- triclinic C20H14CdO10 in P-1, triclinic: r²SCAN+rVV10 elastic modulus c24 0.1 GPa, elastic modulus c25 -2.6 GPa, elastic modulus c26 4.1 GPa, elastic modulus c34 -6.6 GPa, elastic modulus c35 -12.0 GPa, elastic modulus c36 5.8 GPa